Simulation summary

Formula, Symmetry, System, Theory, Remark, Surface formation energy [J/m2]
(011)-oriented Pb₃Hf₂O₁₀ surface, "P2₁/c, monoclinic", -, r²SCAN, -, 1.21
(101)-oriented NdOsSi₃ surface, "I4mm, tetragonal", -, r²SCAN, -, 1.56
(101̄1)-oriented ScSn₂ surface, "P6₂22, hexagonal", -, r²SCAN, -, 0.77
(001)-oriented VNiB₃ surface, "Pmma, orthorhombic", no spin, r²SCAN, -, 1.94
ScNiB2, Cmcm, "(131) surface, no spin", r²SCAN, -, 2.22
(100)-oriented Hf₂Ta₄Rh₇Sb₆As surface, "P1, triclinic", -, r²SCAN, may be polar, 1.65
(011̄5)-oriented RbTiO₂ surface, "R3̄m, rhombohedral", -, LDA, -, 0.70
(001)-oriented LaTi₃NbN₅ surface, "Pmmn, orthorhombic", -, r²SCAN, -, 1.07
Cs3AsS4, Pnma, (001) surface, r2SCAN+rVV10, -, 0.29
(121̄)-oriented TlIn₇Ga₁₆N₂₄ surface, "Pm, monoclinic", -, r²SCAN, -, 1.74
(112)-oriented BaAuInS₃ surface, "Cmcm, orthorhombic", -, r2SCAN+rVV10, perhaps lowered by a distortion, 0.46
Cu2MgO4, I41/amd, (001) surface, r2SCAN+U, may be polar, 1.01
(011̄2)-oriented InGaTe₂ surface, "R3m, rhombohedral", -, r2SCAN+rVV10, may be polar, 0.31
(001)-oriented Pb₂SeF₂ surface, "I4/mmm, tetragonal", -, r2SCAN+rVV10, may be polar, 1.42
(111)-oriented Ca₂HfO₄ surface, "Pbam, orthorhombic", -, r²SCAN, -, 1.20
CsSr3Zn3Si20, P42/mmc, (211) surface, r²SCAN, -, 0.91